PBEsol predicts that MgY3Ir2 (P4/mmm) has a density of states within about 0.2 eV of the Fermi level of 0.583 states/eV per atom.

vdW-DF3-opt2 gives a (1 0 0) slab of Ga₄AlN₃P₂ (C2) (film thickness 11.5 Å) an electron affinity of 5.1 eV.

DD-RSH-CAM gives the V_Zn⁰ defect in BaZnO₂ (Cmcm) (32-atom simulation cell) a theoretical widest gap near the Fermi level of 2.584 eV, a theoretical gap between filled and empty levels of 1.980 eV, a net spin moment of the cell of 2 μB and a largest spin moment on one atom of 0.754 μB.

PBEsol predicts that a (1 0 1) slab of Mn₃Co₇ (P4/mmm) (film thickness 4.8 Å) (remark: not the ground state; doubtful) has a density of states within about 0.2 eV of the Fermi level of 1.239 states/eV per atom, a spin polarisation near the Fermi level of -17.50 % and a largest spin moment on one atom of 2.841 μB.